crystal; system; functional; remark; result
adsorbed Al(CH₃)₃ on the aluminum-terminated (110) surface of Al₃Ta already bearing 3.6 N(CH₃)₂ per square nanometer; simulation cell of 1.4 nm² in the surface plane; rev-vdW-DF2; it may split as it lands; intra-adsorbate Al–C bond length 1.97 Å
Al(CH₃)₂ on Al/Co-terminated CoAl(110) with 6.6 preadsorbed Cl atoms/nm²; simulation cell of 0.91 nm² in the surface plane; rev-vdW-DF2; -; "intra-adsorbate Al–C bond length 1.95 Å; intra-adsorbate C–H bond length 1.10 Å"